Calculated properties

hexagonal NiSrO3 [P6_3/mmc], temperature: 300; self-consistent phonons (a learned potential corrected by r2SCAN+U, on DFT's structure as the potential relaxed it when warm); minimum static SCPH frequency in the superlattice at room temperature with an r2SCAN+U-corrected potential: -13 cm-1; lowest cell-doubling phonon frequency in the static limit (SCPH, 300 K, r2SCAN+U-corrected MLIP): -13 cm-1; lowest zone-center optical mode's static frequency at room temperature from SCPH with an MLIP corrected to r2SCAN+U: 62 cm-1; static frequency of the softest zone-centre optic mode, when that mode is polar, from SCPH at room temperature using an r2SCAN+U-corrected interatomic potential: 62 cm-1; anharmonicity measure σ at room temperature including zero-point motion (SCPH, r2SCAN+U-corrected potential): 0.24; volume per atom at room temperature from SCPH with an r2SCAN+U-corrected potential: 12.10 Å³/atom
Zr3Ge2 [P4/mbm]; r2SCAN+rVV10; V/N: 19.3 Å³/atom
Cr2Bi6O15 [Ccc2]; r2SCAN+rVV10; total magnetic moment per atom: 0.00 μB per atom
GaBa3As3 [Cmce]; r2SCAN+rVV10; total magnetic moment per atom: 0.00 μB per atom
Fe3Zr2Ge (0001) surface [P6_3/mmc]; DFT-r2SCAN; E_ad of F using r²SCAN: -2.49 eV
Zn2Pr2I [P6_3/mmc]; r2SCAN+rVV10 (remark: 4f moments left out); total magnetic moment per atom: 0.00 μB per atom
NiCeB4 (111) surface [I4/mmm]; DFT-r2SCAN (remark: on (111), S next to Ce and Ni, H to B, Ce and Ni); r²SCAN co-adsorption energy of adjacent H2S fragments: -1.96 eV
NiWB [Pnma]; DFT-r2SCAN; density ρ: 13.72 g/cm³; energy relative to competing phases: 14 meV/atom; cohesive energy per atom: 6.64 eV/atom; DOS at the Fermi level: 0.55 per eV per atom